[ωB97M-V/SMD//B3LYP-D4] Si-O bond-breaking step in wet etching of Sn silicate by aqueous H3PO4 (cluster model Si(OH)3-OSn(OH)3), explicit solvation by 3 further H2O, 1 mol dm⁻³ etchant, by an associative mechanism (remark: this method missed its lab check; the metal has fewer neighbors than in many solids, so may react far more easily than its film; the metal may hold too few waters; forms with a further bridge, which can be much lower, were left out): Gibbs energy of activation at 25 °C taken as the largest increase from the reactants or any preceding minimum = 51.7 kJ/mol, base-10 logarithm of the per-bond Eyring rate in s⁻¹ at 25 °C and an etchant concentration of 1 mol L⁻¹ = 3.7
[r²SCAN+rVV10] pseudomorphic Co on Cu(111), 2 monolayers: vacuum level relative to the Fermi level = 5.02 eV, d_min between first-ML atoms and substrate Cu = 2.54 Å, average Bader charge of the first-layer atoms = 0.05 e, top-layer spin magnetic moment per atom (Hirshfeld, absolute value) = 1.82 Bohr magnetons, top-layer d-band centroid relative to the Fermi energy = -1.66 eV